Simulation summary

Within DFT (LDA), a sheet of GeGa2Se4 is found to have a D(E) averaged from about 0.2 eV below to about 0.2 eV above EF of 0.182 states/eV per atom.